First-principles data

With r2SCAN, we obtain for Hf$_6$AlP$_2$ (space group P-62m) a maximum ρλ over the transport axes of 64.4 ×10⁻¹⁶ Ω m².